DFT results

r²SCAN predicts that Ba3Hf2O9Zr (P-3m1, No. 164) has a mean on-site force constant Φii of Ba of 96 N/m, a mean on-site force constant Φii of Hf of 361 N/m, a mean on-site force constant Φii of Zr of 348 N/m and a mean on-site force constant Φii of O of 164 N/m.

r²SCAN+rVV10 predicts that Ba2P2Se6 (P2_1/c, No. 14) has a mean on-site force constant Φii of Ba of 57 N/m, a mean on-site force constant Φii of P of 308 N/m and a mean on-site force constant Φii of Se of 115 N/m.

r²SCAN predicts that tysonite F3La (P-3c1, No. 165) has a mean on-site force constant Φii of La of 206 N/m and a mean on-site force constant Φii of F of 88 N/m.

r²SCAN predicts that CoNa2Se2 (Ibam, No. 72) has a mean on-site force constant Φii of Na of 27 N/m, a mean on-site force constant Φii of Co of 118 N/m and a mean on-site force constant Φii of Se of 89 N/m.

r²SCAN+U predicts that Cr2O7Zn2 (C2/c, No. 15) has a mean on-site force constant Φii of Zn of 144 N/m, a mean on-site force constant Φii of Cr of 678 N/m and a mean on-site force constant Φii of O of 215 N/m.

r²SCAN gives LaMgPd (P-62m, No. 189) a mean on-site force constant Φii of La of 68 N/m, a mean on-site force constant Φii of Mg of 63 N/m and a mean on-site force constant Φii of Pd of 44 N/m.

r²SCAN+U gives MgO2V (Fd-3m, No. 227) a mean on-site force constant Φii of Mg of 179 N/m, a mean on-site force constant Φii of V of 244 N/m and a mean on-site force constant Φii of O of 193 N/m.

r²SCAN gives F6GePd (P-31c, No. 163) a mean on-site force constant Φii of Pd of 201 N/m, a mean on-site force constant Φii of Ge of 565 N/m and a mean on-site force constant Φii of F of 159 N/m.

r²SCAN gives Cs2HgPb (Cmcm, No. 63) a mean on-site force constant Φii of Cs of 15 N/m, a mean on-site force constant Φii of Hg of 51 N/m and a mean on-site force constant Φii of Pb of 57 N/m.

r²SCAN predicts that NTa (I4_1md, No. 109) has a mean on-site force constant Φii of Ta of 472 N/m and a mean on-site force constant Φii of N of 257 N/m.

r²SCAN gives BaNb2O11P2 (R-3c, No. 167) a mean on-site force constant Φii of Ba of 63 N/m, a mean on-site force constant Φii of Nb of 496 N/m, a mean on-site force constant Φii of P of 985 N/m and a mean on-site force constant Φii of O of 306 N/m.

r²SCAN gives Ca7Mg2N6 (C2/m, No. 12) a mean on-site force constant Φii of Ca of 126 N/m, a mean on-site force constant Φii of Mg of 161 N/m and a mean on-site force constant Φii of N of 129 N/m.

r²SCAN predicts that juangodoyite C2CuNa2O6 has a mean on-site force constant Φii of Na of 46 N/m, a mean on-site force constant Φii of Cu of 248 N/m, a mean on-site force constant Φii of C of 886 N/m and a mean on-site force constant Φii of O of 396 N/m.

r²SCAN+U gives Ba3Fe2O9Y (P3m1, No. 156) a mean on-site force constant Φii of Ba of 85 N/m, a mean on-site force constant Φii of Y of 265 N/m, a mean on-site force constant Φii of Fe of 411 N/m and a mean on-site force constant Φii of O of 155 N/m.

r²SCAN+U gives Ga2GeNiO6 (C2/c, No. 15) a mean on-site force constant Φii of Ni of 230 N/m, a mean on-site force constant Φii of Ga of 361 N/m, a mean on-site force constant Φii of Ge of 409 N/m and a mean on-site force constant Φii of O of 268 N/m.

r²SCAN predicts that ferroelectric CsH2O4P has a mean on-site force constant Φii of Cs of 31 N/m, a mean on-site force constant Φii of H of 191 N/m, a mean on-site force constant Φii of P of 1048 N/m and a mean on-site force constant Φii of O of 397 N/m.

r²SCAN predicts that anti-Ruddlesden–Popper As2Ca4O has a mean on-site force constant Φii of Ca of 92 N/m, a mean on-site force constant Φii of As of 81 N/m and a mean on-site force constant Φii of O of 133 N/m.

r²SCAN+rVV10 predicts that CsS3Sn (P-1, No. 2) has a mean on-site force constant Φii of Cs of 28 N/m, a mean on-site force constant Φii of Sn of 213 N/m and a mean on-site force constant Φii of S of 122 N/m.

r²SCAN gives pyrochlore Er2O7Sn2 a mean on-site force constant Φii of Er of 179 N/m, a mean on-site force constant Φii of Sn of 468 N/m and a mean on-site force constant Φii of O of 216 N/m.

r²SCAN gives U4Re7Si6 (Im-3m) a mean on-site force constant Φii of U of 197 N/m, a mean on-site force constant Φii of Re of 257 N/m and a mean on-site force constant Φii of Si of 187 N/m.

r²SCAN predicts that Sc2W3O12 (Pbcn) has a mean on-site force constant Φii of Sc of 237 N/m, a mean on-site force constant Φii of W of 1094 N/m and a mean on-site force constant Φii of O of 286 N/m.

r²SCAN+U predicts that K2Mn(SeO4)2·2H2O (P-1, No. 2) has a mean on-site force constant Φii of K of 39 N/m, a mean on-site force constant Φii of Mn of 144 N/m, a mean on-site force constant Φii of H of 267 N/m, a mean on-site force constant Φii of Se of 947 N/m and a mean on-site force constant Φii of O of 314 N/m.

r²SCAN gives YNi2Al3 (P6/mmm) a mean on-site force constant Φii of Y of 110 N/m, a mean on-site force constant Φii of Ni of 119 N/m and a mean on-site force constant Φii of Al of 136 N/m.

r²SCAN+rVV10 predicts that SbSe3Sn (P2_1/m, No. 11) has a mean on-site force constant Φii of Sn of 83 N/m, a mean on-site force constant Φii of Sb of 81 N/m and a mean on-site force constant Φii of Se of 66 N/m.